{"compound": "Ag3SbSe3", "space_group": "R-3", "system": "As substituting for Sb, 1 in 4", "method": "SCAN+rVV10", "remark": "doubtful: it includes the strain energy of another functional's geometry", "substitutional energy [eV]": 0.7}